We ran DFT-PBEsol on Ta diffusion along the coincidence-site-lattice interface between Ru(0001) and Ti-terminated TiN(111) (16:13 lattice match, 13.9° rotation, strains of 0.3% and 0.3% in TiN) (remark: the same calculation in r2SCAN missed its lab check; an idealized interface) and found that its vacancy-mediated migration barrier of substitutional Ta on Ru sites along [2-1-10], as an Ta–vacancy pair is 2.80 eV and its vacancy-mediated migration barrier of substitutional Ta on Ru sites along [01-10], as an Ta–vacancy pair is 2.80 eV.